DFT results

- BaPbTi2O6 (space group I4mm): PBE static dielectric constant 37.3
- BaCa3F4Cl4 (space group I4mm): PBE static dielectric constant 19.5
- Al2InGa3N6 (space group C2/m): PBE (remark: doubtful) static dielectric constant 101.4
- TiSiO4 (space group F-43m): PBEsol static dielectric constant 4.8; vs lab value: Ti0.5Si0.5O2 (alloy): static permittivity = 23 (sol-gel film calcined at 600 C, 0.5 kHz to 13 MHz, approximate)
- LaPO4 (space group I4_1/amd): PBEsol static dielectric constant 10.3; vs lab value: LaPO4 (P21/c): static permittivity = 11.1 (ceramic, at microwave frequency)
- MgZnSe2 (space group P6_3mc): PBE static dielectric constant 9.1
- SnF2 (space group P4_12_12): PBE static dielectric constant 14.2
- Ag2Ga2SeS3 (space group C2): PBEsol (remark: doubtful) static dielectric constant 10.9
- SiGe3C2O4 (space group C2): PBE+D3(BJ) static dielectric constant 8.4
- NbSeSBr2 (space group Cm): PBE+D3(BJ) (remark: doubtful) static dielectric constant 7.6
- AlBP2 (space group P-4m2): PBEsol (remark: doubtful) static dielectric constant 11.4
- Mg2TeSe (space group P-4m2): PBEsol static dielectric constant 7.7
- Ba3SiO5 (space group I4/mcm): PBEsol static dielectric constant 27.9
- AlInO3 (space group R32): PBEsol static dielectric constant 13.1
- ZnAl2Se4 (space group I-4): PBEsol static dielectric constant 9.2
- M'-YTaO4: PBEsol static dielectric constant 16.3
- MgCd2Zn3S3Se3 (space group P31m): PBE (remark: doubtful) static dielectric constant 10.1
- CdAlGaSe4 (space group I-4): PBEsol static dielectric constant 10.2
- Mg2SnSiN4 (space group I-4): PBEsol static dielectric constant 9.4
- Sc2InN3 (space group P2_1/m): PBEsol (remark: doubtful) static dielectric constant 44.2
- AlIn2F9 (space group P-3m1): PBEsol static dielectric constant 6.2
- Li2Sr6SbAsO12 (space group R-3): PBEsol static dielectric constant 13.8
- Lu2ScAlO6 (space group R3): PBEsol static dielectric constant 16.7
- Rb2LiInCl6 (space group Fm-3m): PBEsol static dielectric constant 13.0